DFT results

| formula | symmetry | system | theory | result |
|---|---|---|---|---|
| BSF | P21/m | - | r2SCAN+rVV10 shifted to the HSE06 gap | direct-transition absorption onset at α = 1 × 10⁴ cm⁻¹ 4.65 eV; calculated offset of the absorption onset above the band gap 0.57 eV; direct-transition absorption onset at α = 10 × 10⁴ cm⁻¹ 6.08 eV; α_direct at λ = 589 nm 0.00 per μm; photovoltaic efficiency limit of a 0.5 μm film from direct optical transitions 0.0 % |
| Bi4La8SbTe3 | R-3m | - | r2SCAN+rVV10 | centre of gravity of the occupied Te 5s states with respect to the Fermi energy -12.09 eV; electron occupation of the 5p subshell per tellurium atom 4.4; centre of gravity of the occupied Te 5p states with respect to the Fermi energy -3.88 eV |
| AsAu2Sb | R-3m | - | DFT-r2SCAN | optical reflectivity R at 450 nm 75 %; optical reflectivity R at 550 nm 75 %; optical reflectivity R at 633 nm 81 %; optical reflectivity R at 650 nm 81 % |
| Eu2ScSbO6 | Fm-3m | 151Eu Mössbauer spectrum | DFT-r2SCAN | europium isomer shift referenced to EuF3 -15.0 mm/s; quadrupole coupling eQV_zz at the Eu site 0.00 mm/s |
| CdO6Rb2Se2 | R-3m | - | DFT-r2SCAN | average Bader volume of Rb 24.0 Å3; average Bader volume of Cd 14.6 Å3; average Bader volume of Se 15.2 Å3; average Bader volume of O 15.9 Å3 |
| C20H18O2 | P21/c | - | r2SCAN+rVV10 | atomic volume 9.1 Å^3/atom |
| Ba2GeNSn | P21/m | - | r2SCAN+rVV10 | ΔE_f -0.77 eV/atom |
| Al12CaO19 | P63mc | - | DFT-r2SCAN | electron occupation of the 3p subshell per aluminum atom 0.7; occupied Al 3p band center relative to the valence band maximum -4.42 eV; electron occupation of the 2p subshell per oxygen atom 5.2; occupied O 2p band center relative to the valence band maximum -3.22 eV |
| SrLa6OsI12 | R-3 | - | r2SCAN+rVV10 | La quadrupolar coupling magnitude 19.9 MHz; highest-frequency La NQR line 4.12 MHz |
| S4SeY5 | C2/m | - | DFT-r2SCAN | average Bader charge of Y 1.72 e; average Bader charge of Se -1.58 e; average Bader charge of S -1.75 e |
| Pt3ScZn2 | P4/mmm | - | DFT-r2SCAN | C_abs/V of a small sphere in water (400–700 nm) 18 μm²/μm³; C_abs/V of a small sphere in water (700–1350 nm) 4.2 μm²/μm³ |
| Rb2CeBiSe4 | P2/m | - | r2SCAN+rVV10 | atomic volume 32.3 Å^3/atom |